DFT results

With r2SCAN+rVV10, we obtain for tetragonal Bi3Ca5O (space group #140) a states at the Fermi level per eV per atom of its element (Ca 3d) of 0.17, a states at the Fermi level per eV per atom of its element (Bi 6s) of 0.015, a states at the Fermi level per eV per atom of its element (Bi 6p) of 0.57 and a states at the Fermi level per eV per atom of its element (O 2p) of 0.019. With r²SCAN, we obtain for hexagonal Ba10Ge7O3 (space group #187) a plasma frequency of 0.90 eV, a rms Fermi velocity of 1.52 ×10⁵ m/s, a resistivity times mean free path of 106 ×10⁻¹⁶ Ω m², a lowest plasma frequency of 0.69 eV, a highest plasma frequency of 1.22 eV and a resistivity times mean free path along best axis of 68.5 ×10⁻¹⁶ Ω m². Calculations on NaHfVSe4 (space group Cm) with r2SCAN+rVV10 yield an electron density of states mass of 1.8 m_e, an effective density of conduction states at 300 K of 6.3e+19 per cm³, a distance to the next conduction band of its spin of 0.60 eV, a hole mass of 0.44 m_e, a hole density of states mass of 1.7 m_e and an effective density of valence states at 300 K of 5.6e+19 per cm³. Calculations on monoclinic RhNiSc4 (space group #15) with r²SCAN yield a field gradient Vzz (Ni) of 0.79 ×10²¹ V/m², a field gradient's asymmetry (Ni) of 0.69, a quadrupole coupling size (Ni) of 3.09 MHz, a highest NQR line (Ni) of 1.67 MHz, a field gradient Vzz (Rh) of 6.96 ×10²¹ V/m² and a field gradient's asymmetry (Rh) of 0.37. With HSE06, we obtain for monoclinic MnGe2F6 (space group #15) a calculated least direct gap of 5.04 eV. With r2SCAN+rVV10, we obtain for orthorhombic Bi3Te (space group #25) a mean Bader basin volume (Bi) of 32.9 Å³ and a mean Bader basin volume (Te) of 36.2 Å³. Calculations on Cs2NaZrI6 (space group C2/m) with r2SCAN+rVV10 yield a net magnetic moment of 0.00 μB per atom. With r2SCAN+rVV10, we obtain for orthorhombic Dy2BaSe4 (space group #62) a nearest neighbours (Dy–Se) of 2.81 Å and a nearest neighbours (Ba–Se) of 3.30 Å. Calculations on rhombohedral AlF3 with r²SCAN yield a mean Bader basin volume (Al) of 3.0 Å³ and a mean Bader basin volume (F) of 13.3 Å³. With r²SCAN, we obtain for monoclinic ZrCe2Sr3N6 (space group #12) a mean electron effective mass of 0.72 electron masses. Calculations on rhombohedral IrRhNiCo (space group #160) with r²SCAN yield a mean Bader charge (Co) of 0.28 e, a mean Bader charge (Ni) of 0.02 e, a mean Bader charge (Rh) of -0.06 e and a mean Bader charge (Ir) of -0.24 e. Calculations on cubic Sn2La6N (space group #225) with r²SCAN yield a nearest neighbours (La–N) of 2.51 Å and a nearest neighbours (La–Sn) of 3.62 Å. With r2SCAN + spin-orbit coupling, we obtain for hexagonal Bi2CrY6 (space group #189) a magnetic anisotropy constant of -0.029 MJ/m³ and a magnetic anisotropy energy of -0.048 meV per magnetic atom. Calculations on monoclinic RuNi2Y4 (space group #12) with r²SCAN yield an electrons per atom (filled shells, Y 4d) of 2.0, a band centre from the Fermi level (filled shells, Y 4d) of -1.98 eV, an electrons per atom (filled shells, Ni 3d) of 8.9, a band centre from the Fermi level (filled shells, Ni 3d) of -1.89 eV, an electrons per atom (filled shells, Ru 4d) of 7.6 and a band centre from the Fermi level (filled shells, Ru 4d) of -2.16 eV. Calculations on orthorhombic Sn2InPt2PdY3 (space group #38) with r²SCAN yield a formation energy of -1.11 eV per atom. Calculations on tetragonal Re3Nb2Hf (space group #123) with r²SCAN yield a states at the Fermi level of 0.62 per eV per atom.